Computed values

Compound	Symmetry	Case	Functional	Remark	Result
Li3Sb(110) [Fm-3m] covered by Ti(0001) [P63/mmc], lattice match 4	-	-	r2SCAN+rVV10	-	closest atomic contact across the interface 2.74 Å; interface dipole potential step ΔV 1.25 eV
YAlO3(100) (orthorhombic perovskite type) with a Ni(001) overlayer	-	-	r2SCAN+rVV10 with HSE06 band edges	-	electron injection barrier 3.09 eV
P63mc AlN(10-10) on C2/c LuNbO4(110)	-	-	r2SCAN+rVV10 with HSE06 band edges	-	valence band offset (AlN relative to LuNbO4) 1.30 eV; conduction band offset (AlN relative to LuNbO4) 1.74 eV
Na2S(110) [Fm-3m]/NaI(110) [Fm-3m] stack	-	-	r2SCAN+rVV10 with HSE06 band edges	-	valence band offset (Na2S relative to NaI) 0.614 eV; conduction band offset (Na2S relative to NaI) -0.269 eV
hexagonal ThTa3Ni2	P6/mmm, No. 191	(11-20) face, no spin	r²SCAN	-	E_vac − EF 3.78 eV
Al0.0625Ga0.9375As0.5625Sb0.4375–In0.4375Al0.0625Ga0.5As heterointerface, (001) orientation, at the in-plane lattice constant of InP	-	-	HSE06 with spin–orbit coupling	-	conduction band offset (In0.4375Al0.0625Ga0.5As relative to Al0.0625Ga0.9375As0.5625Sb0.4375) -0.364 eV; valence band offset (Al0.0625Ga0.9375As0.5625Sb0.4375 relative to In0.4375Al0.0625Ga0.5As) 0.351 eV; calculated energy gap of Al0.0625Ga0.9375As0.5625Sb0.4375 0.764 eV; calculated energy gap of In0.4375Al0.0625Ga0.5As 0.751 eV
A15 W3Si	-	-	r²SCAN	-	enthalpy of formation -0.05 eV/atom
single-layer PtSe2 on a Pt(111) electrode	-	-	r2SCAN+rVV10 with HSE06 band edges	this method failed a lab check: a barrier's change between two contacts, against spectra	electron injection barrier 1.18 eV; hole injection barrier 0.563 eV
F-43m ZnTe(111)B on R-3m Bi2Te2S(0001)	-	-	r2SCAN+rVV10	-	work of separation W_sep 0.427 J/m²; closest atomic contact across the interface 2.57 Å; interface dipole potential step ΔV 0.467 eV
Ge(111) [Fd-3m] covered by NbSi2(0001) [P6222]	-	-	r2SCAN+rVV10	this method failed a lab check: work of separation	work of separation W_sep 2.06 J/m²
NiF2(100) [P42/mnm] covered by MnF2(101) [P42/mnm]	-	-	r2SCAN+rVV10	-	work of separation W_sep 1.57 J/m²; closest atomic contact across the interface 2.00 Å; interface dipole potential step ΔV -1.28 eV
CdSe(110) [F-43m] covered by NaBr(100) [Fm-3m]	-	-	r2SCAN+rVV10	-	work of separation W_sep 0.324 J/m²; closest atomic contact across the interface 2.89 Å; interface dipole potential step ΔV -0.876 eV